Computed values

[r2SCAN meta-GGA] Sn6SiO8 (space group F-43m, #216), (100) facet, terminated by a half-occupied layer of Sn over 2 O: surface energy = 0.73 J/m2
[r2SCAN meta-GGA] PtFe5 (space group Cmmm, #65), (110) facet, terminated by a half-occupied layer of Fe over Fe and Fe: surface energy = 2.47 J/m2
[r2SCAN meta-GGA] NiEuSi2 (space group Cmcm, #63), (001) facet, terminated by NiEuSi2 over NiEuSi2: surface energy = 1.35 J/m2
[r2SCAN meta-GGA] ZnRu6Si5 (space group Immm, #71), (100) facet, terminated by ZnRu6Si5 over ZnRu6Si5: surface energy = 1.96 J/m2
[r2SCAN meta-GGA] Ni3Sn-type AlLa3 (space group P6_3/mmc, #194), (0001) facet, terminated by AlLa3 over AlLa3: surface energy = 0.84 J/m2
[r2SCAN meta-GGA] Mn2S3 (dimanganese trisulfide) (space group R-3, #148), (10-11) facet, terminated by a half-occupied layer of S over a half-occupied layer of Mn, a half-occupied layer of S and S: surface energy = 0.52 J/m2
[r2SCAN meta-GGA] CeMgTl (space group P-62m), (10-10) surface, ending in Ce over Tl: surface energy = 1.08 J/m2
[r2SCAN meta-GGA] TaTiBiO6 (space group P-31c, #163), (0001) facet, terminated by a half-occupied layer of Bi over 3 O: surface energy = 0.49 J/m2
[r2SCAN+U] CsCoCl3·2H2O (space group Pcca, #54), (100) facet, terminated by a half-occupied layer of CsCl over H: surface energy = 0.24 J/m2
[r2SCAN meta-GGA] alpha-dicobalt silicide, (001) facet, terminated by Co over Si: surface energy = 2.21 J/m2
[r2SCAN meta-GGA] Ca3Au (space group Pnma), (100) surface, ending in 2 Ca over Au: surface energy = 0.63 J/m2
[r2SCAN+rVV10] Cs3AsSe4 (space group Pnma), (011) surface, ending in Se over Cs: surface energy = 0.26 J/m2
[r2SCAN meta-GGA] NiTi2P5 (space group Pnma, #62), (101) facet, terminated by Ni over 2 P: surface energy = 1.48 J/m2
[r2SCAN+rVV10] Sc5Bi4Te (space group I4/m), (110) surface, ending in half a plane of ScTe over ScBi: surface energy = 0.92 J/m2
[r2SCAN meta-GGA] Y2IrPtIn4 (space group Amm2), (010) surface, ending in Y2IrPtIn4 over Y2IrPtIn4: surface energy = 1.32 J/m2
[r2SCAN meta-GGA] 4H-zinc monosulfide, (10-10) facet, terminated by ZnS over Zn2S2: surface energy = 0.65 J/m2